Simulation summary

Fe3Co4Sn (P4/mmm)
functional: LAK
theoretical electronic band gap: 0.00 eV

NaAuC2 (P4/mmm), -1% biaxial strain in the (001) plane
functional: HSE06 hybrid DFT
theoretical electronic band gap: 1.90 eV

Zr4S2Se5Te (P3m1), -0.75% biaxial strain in the (0001) plane
functional: r2SCAN+D3(BJ)
theoretical electronic band gap: 0.00 eV

DyAgCu4 (F-43m), +2% biaxial strain in the (111) plane, other dimensions held
functional: r2SCAN meta-GGA
theoretical electronic band gap: 0.00 eV

Re5S2Se4Te4 (P3m1)
functional: HSE06 hybrid DFT
theoretical electronic band gap: 0.00 eV

Al3BiTe2 (I4/mmm), on the lattice of In3BiTe2
functional: HSE06 hybrid DFT
theoretical electronic band gap: 0.00 eV

C16H30Si2 (P-1), at 0.5 GPa
functional: non-SCC DFTB+LJ (tight binding)
theoretical electronic band gap: 4.21 eV

TiNBr (R-3m)
functional: HSE06+D3(BJ)
theoretical electronic band gap: 1.42 eV